Computed values

formula  case  theory  result
gaseous AlH2(NHMe)  name: dihydrido(methylamido)aluminium  ωB97X-D3(BJ)  Al-H distance (center to ligand) 1.581 Å; Al-N distance 1.768 Å; H-Al-H angle 124 degrees; H-Al-N angle 118 degrees
gas-phase reaction AlH(CH3)2 + N2H4 → Al(NH2NH)(CH3)2 + H2  -  ωB97X-D3(BJ)  Al-H distance (reacting bond in the first reactant) 1.59 Å; Al-H Mayer bond order (reacting bond in the first reactant) 0.94; Hirshfeld charge on the Al in the first reactant 0.55 e; H-N distance (reacting bond in the second reactant) 1.02 Å; H-N Mayer bond order (reacting bond in the second reactant) 0.99
gaseous AlH3(NMe3)  name: trihydrido(trimethylamine)aluminium  ωB97X-D3(BJ)  Al-H distance (center to ligand) 1.606 Å; Al-N distance 2.044 Å; H-Al-H angle 117 degrees; H-Al-N angle 100 degrees
gaseous AlH(NiPr2)  name: (diisopropylamido)hydridoaluminium  ωB97X-D3(BJ)  Al-H distance (center to ligand) 1.610 Å; Al-N distance 1.787 Å; H-Al-N angle 115 degrees
gaseous AlH3(thf)  thf: tetrahydrofuran  PBE0-D3(BJ)  Al-H distance (centre to ligand) 1.598 Å; Al-O distance (centre to ligand) 1.966 Å; intrinsic atomic orbital charge on the central Al 0.57 e; Bader charge on the central Al 2.29 e
gaseous AlH(SiH3)⁻  singlet, anion of: hydrido(silyl)aluminium  ωB97X-D3(BJ)  Al-H distance (center to ligand) 1.683 Å; Al-Si distance 2.555 Å; H-Al-Si angle 88 degrees
gaseous AlH2(iPr)⁺  doublet, cation of: dihydrido(isopropyl)aluminium  ωB97X-D3(BJ)  Al-H distance (center to ligand) 1.556 Å; Al-C distance (center to ligand) 2.176 Å; smallest C-Al-H angle 107 degrees; largest C-Al-H angle 108 degrees; H-Al-H angle 145 degrees
gas-phase reaction AlH(CH3)2 + CH3OH → Al(CH3O)(CH3)2 + H2  -  ωB97X-D3(BJ)  Al-H distance (reacting bond in the first reactant) 1.59 Å; Al-H Mayer bond order (reacting bond in the first reactant) 0.94; Hirshfeld charge on the Al in the first reactant 0.55 e; H-O distance (reacting bond in the second reactant) 0.96 Å; H-O Mayer bond order (reacting bond in the second reactant) 0.98
product complex (PC) for the ligand exchange AlH(CH3)2(g) + Al(C2H5)3(g) → Al(C2H5)(CH3)2(g) + AlH(C2H5)2(g)  singlet state  ωB97X-D3(BJ)  Al-H distance (bond that the reaction forms) 1.73 Å; Al-H Mayer bond order (bond that the reaction forms) 0.47
product complex of the gas-phase ligand exchange SiH3N(CH3)2 + Al(CH3)3 → SiH2(CH3)(N(CH3)2) + AlH(CH3)2  singlet state  ωB97X-D3(BJ)  Al-H distance (bond that the reaction forms) 1.62 Å; Al-H Mayer bond order (bond that the reaction forms) 0.92
gaseous AlH2(NEtMe)  name: (ethylmethylamido)dihydridoaluminium  ωB97X-D3(BJ)  Al-H distance (center to ligand) 1.585 Å; Al-N distance 1.770 Å; H-Al-H angle 124 degrees; H-Al-N angle 118 degrees
gaseous AlHCl⁺  singlet, cation of: chlorohydridoaluminium  ωB97X-D3(BJ)  Al-H distance 1.542 Å; Al-Cl distance 1.996 Å; Cl-Al-H angle 180 degrees
gaseous AlH2(iPr)  name: dihydrido(isopropyl)aluminium  ωB97X-D3(BJ)  Al-H distance (center to ligand) 1.591 Å; Al-C distance (center to ligand) 1.959 Å; C-Al-H angle 120 degrees; H-Al-H angle 119 degrees
gaseous AlH2(NMe2)⁺  doublet, cation of: (dimethylamido)dihydridoaluminium  ωB97X-D3(BJ)  Al-H distance (center to ligand) 1.556 Å; Al-N distance 1.943 Å; H-Al-H angle 140 degrees; H-Al-N angle 110 degrees
gaseous AlH2Me  name: dihydrido(methyl)aluminium  ωB97X-D3(BJ)  Al-H distance (center to ligand) 1.587 Å; Al-C distance 1.951 Å; smallest C-Al-H angle 120 degrees; largest C-Al-H angle 121 degrees; H-Al-H angle 119 degrees
intermediate minimum on the potential energy surface for the gas-phase ligand exchange AlH(CH3)2 + Zn(C2H5)2 → Al(C2H5)(CH3)2 + ZnH(C2H5)  spin multiplicity 1, containing both the breaking and the forming bonds  ωB97X-D3(BJ)  Al-H distance (bond that the reaction breaks) 1.80 Å; Al-H Mayer bond order (bond that the reaction breaks) 0.31; Zn-C distance (bond that the reaction breaks) 2.26 Å; Zn-C Mayer bond order (bond that the reaction breaks) 0.38; Al-C distance (bond that the reaction forms) 2.09 Å; Al-C Mayer bond order (bond that the reaction forms) 0.67